Q: What does HSE give for cubic Hf6NiPt (space group Pm-3) (remark: without LO-TO splitting)?
A: The top optical phonon is 202 cm-1.

Q: What does GGA-PBEsol give for NaICl6 (space group R-3)?
A: The energy of formation is -0.64 eV/atom.

Task: estimate the LDA result for cubic BaSrMgIn (space group F-43m).
Answer: density of states within about 0.2 eV of the Fermi level 0.906 states/eV per atom and mean Fermi velocity 3.590 10⁵ m/s

Q: What does HSEsol give for tetragonal TaTi2AlB (space group P4/mmm) (remark: without LO-TO splitting)?
A: The top optical phonon is 771 cm-1.

Q: What does HSE give for rhombohedral Sr3Sc4O9 (space group R-3)?
A: The lowest optical phonon at the zone centre (negative if imaginary) is -125.7 cm⁻¹.

Q: What does DD-r2SCANH give for monoclinic Hf3GeO8 (space group C2/m) (at the lattice parameters of Ti3GeO8) (remark: doubtful: the cells may differ in a second way, such as a distortion that only some of them made, so their differences needn't come from the stated change)?
A: The calculated smallest direct gap is 6.022 eV.

Task: estimate the HSE result for trigonal Zn5Hg3S8 (space group P3m1) (at the lattice parameters of Cd5Hg3S8).
Answer: calculated band gap 1.14 eV

Q: What does r2SCAN+rVV10+SOC give for monoclinic Rb2LiTlI4 (space group P2/m)?
A: The hole mass (harmonic mean over directions) is 0.936 m_e.

Task: estimate the LDA result for orthorhombic SrCaNi2Zn (space group Imm2).
Answer: density of states within about 0.2 eV of the Fermi level 0.534 states/eV per atom

Task: estimate the LDA result for monoclinic Cu2CdGeSe3Te (space group Cm) ([010] axis strained uniaxially by -1%).
Answer: energy relative to the unstrained cell 0.502 meV/atom and uniaxial stress, positive in tension -0.690 GPa

Task: estimate the GGA-PBEsol result for Na2Li2SnO4 (space group C2/m).
Answer: energy of formation -1.79 eV/atom

Task: estimate the r2SCAN+D3(BJ) result for tetragonal Rb2HfIBr5 (space group I4mm) (remark: without LO-TO splitting).
Answer: top optical phonon 203 cm-1

Task: estimate the PET-OMAD-S (machine-learned potential) result for tetragonal NbPd (space group P4/mmm).
Answer: energy of formation -0.33 eV/atom

Task: estimate the GGA-PBEsol result for Ta6O (space group C2/m) (remark: without LO-TO splitting).
Answer: top optical phonon 653 cm-1

Q: What does EAM (force field) give for trigonal W3Cu2Al3 (space group P3m1) (remark: without LO-TO splitting)?
A: The top optical phonon is 279 cm-1.

Q: What does PET-OMat-S (machine-learned potential) give for delta-AuSn (+2.4% biaxial strain parallel to (0001), zero out-of-plane strain)?
A: The energy relative to the unstrained cell is 11.69 meV/atom and the mean in-plane stress, positive in tension is 3.135 GPa.

Q: What does vdW-DF2 give for tetragonal ZnAl2GeN4 (space group I-42m)?
A: The volume is 11.8 Å³/atom.

Task: estimate the HSE06+D3(BJ) result for monoclinic IO2F (space group Cc) (remark: doubtful: it relaxed to a cell whose proportions differ from the given one's by over 8%).
Answer: calculated band gap 4.49 eV

Q: What does v2-sregTM give for tetragonal AgZnNO4 (space group I-4) (remark: doubtful)?
A: The hole mass (harmonic mean over directions) is 4.778 m_e.

Q: What does PET-OMat-S (machine-learned potential) give for orthorhombic YSc2GaN4 (space group Cmmm) (-2.4% (001) biaxial strain)?
A: The lowest optical phonon at the zone centre (negative if imaginary) is 99.89 cm⁻¹.

Task: estimate the r2SCAN-L result for trigonal Mn6N (space group P-31m).
Answer: energy of formation -0.02 eV/atom

Task: estimate the vdW-DF2 result for trigonal W3VN4 (space group P3m1).
Answer: net moment 0.06 μB/atom

Q: What does r²SCAN give for triclinic ZnScGaSe2STe (space group P1)?
A: The volume is 27.4 Å³/atom.

Q: What does PET-OMat-S (machine-learned potential) give for orthorhombic Fe3CoNi (space group Cmcm)?
A: The bulk modulus is 166 GPa.